According to SevenNet-0 (machine-learned potential), Mg4Cu2S5O [C2/m, no. 12] has a heat of formation of -0.93 eV/atom.
At the TASK level, GeHfO3 [Pm-3m, no. 221] (at 6 GPa) shows a calculated smallest direct gap of 2.721 eV.
At the BEEF-vdW level, V5Mn6Si [Cmmm] (remark: doubtful) shows a calculated E_gap of 0.00 eV.
According to GGA-PBEsol, CoRuAl [P3m1] has a calculated E_gap of 0.00 eV.
According to GGA-PBEsol, Ru5Sn2Si [Fmmm, no. 69] (on the lattice of Fe5Sn2Si) has an average DOS within approximately ±0.4 eV of the Fermi level of 0.802 states/eV per atom.
At the r²SCAN level, B3AlNP3 [Amm2, no. 38] shows a heat of formation of -0.52 eV/atom.
According to rev-vdW-DF2, Hf2SnSe6 [C2/m, no. 12] (+3.6% shear strain between [010] and [100]) has an elastic strain energy of 2.066 meV atom⁻¹ and a shearing stress of 0.700 GPa.
According to PET-OMAD-S (machine-learned potential), Cs6RbKCu4P4 [Cm] has a B_0 of 20 GPa.
According to HSE06, IrSnTe4 [C2/m, no. 12] has an average DOS within approximately ±0.4 eV of the Fermi level of 0.376 states/eV per atom.
According to rev-vdW-DF2, Sb4S3 [R-3m] (-1.5% biaxial strain in the (0001) plane) has a volume per atom of 25.9 Å³/atom.
According to OFR2, MgHfNi4 [F-43m] has an average DOS within approximately ±0.2 eV of the Fermi level of 0.690 states/eV per atom.
At the GGA-PBEsol level, Sr2HfPtO6 [Fm-3m, no. 225] (at 2.5 GPa) shows a threshold energy for strong absorption (10 per micrometer) of 4.122 eV, a reflectance R at λ = 589 nm of 16.45 %, a n at 589 nm of 2.364, an Im(ñ) at 589 nm of 0.003, a n at 193 nm of 2.747 and an Im(ñ) at 193 nm of 1.628.